When BaCaMg in P4/nmm is calculated with PBEsol, the lowest optical-branch frequency at the BZ center (negative for an imaginary mode) is 41.31 cm⁻¹, the phonon-limited in-plane resistivity ρab at 300 K is 35.99 micro-ohm cm, the phonon-limited resistivity along the c axis at 300 K is 72.10 micro-ohm cm, the λep is 0.336 and the average distance an electron travels between collisions at 300 K is 5.697 nm.
When MgCd2Zn3S6 in Cm is calculated with MACE-MPA-0+D3(BJ) (machine-learned potential), the lowest optical-branch frequency at the BZ center (negative for an imaginary mode) is 44.03 cm⁻¹.
We ran vdW-DF3-opt1 on PtAu2 in P-3m1 and found that its lowest optical-branch frequency at the BZ center (negative for an imaginary mode) is 53.65 cm⁻¹.
When Pb3ZnS2Se2 in R3m (on the lattice of Pb3CdS2Se2) is calculated with LDA, the lowest optical-branch frequency at the BZ center (negative for an imaginary mode) is -47.63 cm⁻¹.
We ran optB88-vdW on CuSnBi in P63mc and found that its lowest optical-branch frequency at the BZ center (negative for an imaginary mode) is 29.55 cm⁻¹.
When Rb4ClBr3 in Pm-3m (+2.4% uniaxial strain along [110]) is calculated with HSE06, the lowest optical-branch frequency at the BZ center (negative for an imaginary mode) is 32.84 cm⁻¹.
We ran PBEsol on langasite-type Ca3Ga3Si2TaO14 and found that its lowest optical-branch frequency at the BZ center (negative for an imaginary mode) is 39.34 cm⁻¹, its average ε∞ is 3.553, its polarization-averaged long-wavelength refractive index is 1.885 and its optical anisotropy Δn (ne − no) is 0.082.
When MgCd3Te4 in Pmm2 (+1.2% shear strain between [001] and [010]) is calculated with r2SCAN, the lowest optical-branch frequency at the BZ center (negative for an imaginary mode) is 33.82 cm⁻¹.